Computed values

3C-SiC (F-43m), C on Si's site next to N on C's site, 3C polytype, charge 0, spin 1/2, about C3v symmetry, nucleus: C with 4 Si at 1.88 to 1.89 Å, 5.12 Å from the atom with the most spin | HSE06 | isotropic ¹³C hyperfine coupling a: 9.56 MHz | axial ¹³C hyperfine coupling b (A∥ = a + 2b): 0.12 MHz | net spin on the atom (in its Voronoi cell): 0.002 electrons | net s spin on the atom (in its PAW sphere): 0.001 electrons | net p spin on the atom (in its PAW sphere): 0.001 electrons
the aqueous cleavage of the Hf-O bond of Hf(OH)3-OHf(OH)3 (a cluster model of HfO2) by HF, 6 further explicit waters, etchant at 1 mol/L, a path on which the metal first binds the new group | ωB97M-V/C-PCM//B3LYP-D4 (remark: this method missed its lab check; includes the metal's uptake of water; the metal may hold too few waters; forms with a further bridge, which can be much lower, were left out) | Gibbs energy of the reactant complex relative to the separated reactants (25 °C): -176.9 kJ/mol | Gibbs energy of the first transition state relative to the separated reactants (Hf-F forms, 25 °C): -144.6 kJ/mol | Gibbs energy of the intermediate relative to the separated reactants (with the bond whole and a new group other than water on the metal, 25 °C): -211.0 kJ/mol | Gibbs energy of the second transition state relative to the separated reactants (Hf-O breaks, 25 °C): -168.9 kJ/mol | Gibbs energy of the product complex relative to the separated reactants (25 °C): -199.6 kJ/mol
α-Al$_2$O$_3$(1$\bar{1}$02) covered by 8.2 terminal F and 8.2 bridging F atoms per nm², etch step *AlF + HF(g) → *AlF-F + H (on 1 O), where F is shared with Al and Al (HF splitting its H-F bond), at a site with one Al that starts bonded to O at 1.83, O at 1.85, O at 1.88, O at 1.94, O at 2.00 and F at 1.93 Å, 1.22 nm² cell | RPBE//r2SCAN+rVV10 (remark: not checked against measurements; other bonds change too; the surface is metastable, as it has a lower form) | reaction energy (from the separated reactants to the product): 0.98 eV
Zr/Rh(111) (single adatom, B step, triangular microfacet) | transition-state theory on RPBE with PBEsol's prefactor (remark: the same calculation in r2SCAN+rVV10 missed its lab check on barriers) | rate per path of hopping on the terrace (25 °C): 6.7e+07 s⁻¹ | rate per path of hopping on the terrace (100 °C): 5.4e+08 s⁻¹ | rate per path of hopping on the terrace (250 °C): 5.9e+09 s⁻¹ | rate per path of hopping on the terrace (400 °C): 2.2e+10 s⁻¹